formula & space group & theory & enthalpy of formation [eV per atom] \\
\hline
orthorhombic SrSc₂S₄ & No. 63 & DFT (r2SCAN) & -2.29 \\
MgTa2F12 & I41/amd & DFT (r2SCAN) & -3.55 \\